Calculated properties

[LAK on r2SCAN geometries] amorphous InGaZnO4 (cooled at 270 K/ps), O atom (bonded to 3 Ga; 3.94 Å from the defect) at interstitial H (charge -1; as a hydroxyl; nearest metals In at 2.6 Å, In at 2.7 Å, Ga at 2.8 Å, In at 2.8 Å and In at 3.0 Å) (remark: such values missed their lab check; a learned potential made the glass; metals trap two of the electrons, and in HSE06 such forms are almost never as stable as charge +1; includes a lasting rearrangement of the glass): quadrupole coupling C_Q of ¹⁷O = 5.16 MHz